Simulation summary

Calculations on Bi4In4Ba3 (C2/m) with r²SCANh yield a mass density of 6.63 g cm⁻³ and an E_hull (compound itself excluded from the hull) of 36 meV/atom.